Within LDA, delta′-Ti₂N is found to have a calculated band gap of 0.00 eV.

In2GaAl2N5 [R3m] was studied in rVV10, where its mean electron mass equals 0.11 electron masses.

InS [P6₃/mmc] (initially P63/mmc) was studied in PET-OMat-S (machine-learned potential) (remark: doubtful: it includes the strain energy of another functional's geometry), where its energy of formation equals -0.53 eV per atom. Experimentally, InS (Pnnm) has a formation enthalpy of -33 kcal/mol (298 K).

VAl₃O₆ [R3] (biaxially strained by +2% in the (0001) plane, cell otherwise fixed) was studied in PBE, where its mean distance to the nearest neighbour equals 1.915 Å, its shortest distance from O to its first shell of neighbours equals 1.885 Å and its longest distance from O to its first shell of neighbours equals 2.097 Å.

A 2D sheet of InI₃ was studied in PBEsol, where its ionization potential equals 6.31 eV.

TiTa₄NbC₆ [P3m1] was studied in PBE, where its density of states within about 0.4 eV of the Fermi level equals 0.313 states/eV per atom.

2H-SiC (biaxially strained by +1.5% in the (0001) plane, cell otherwise fixed) was studied in CHGNet 0.3.0 (machine-learned potential), where its lowest optical phonon at the zone centre (negative if imaginary) equals 154.8 cm⁻¹.

Within PBEsol, VPtSi [F4̄3m] (remark: doubtful: it includes the strain energy of another functional's geometry) is found to have an energy of formation of -0.46 eV per atom.

Ti2SiGe [C2/m] (+5.4% shear strain between [001] and [010]) was studied in revTPSS (remark: doubtful), where its mean Fermi velocity equals 3.803 10⁵ m/s.

CoCdO₃ [C2/c] was studied in PBE, where its volume equals 11.5 Å³ per atom.

Hf5NbCN5 [P3m1] was studied in PBE, where its volume equals 11.7 Å³ per atom.

Within PBEsol, LiBiO₂ [I4₁/amd] is found to have a hole mass (harmonic mean over directions) of 0.143 m_e.